Computed values

Calculations on the (100) surface of Ho3Ru2Ge3 (Cmcm) (ending in Ho3Ru2Ge3 over Ho3Ru2Ge3) with r2SCAN yield a γ_surf of 1.8 J/m2.

With r2SCAN, we obtain for an excess electron self-trapped as a small polaron in cesium tetraazidopalladate(II) (#14) a trapping energy E_trap of 0.74 eV, a trap level below the conduction band edge of 1.55 eV and a lattice distortion energy of 0.81 eV.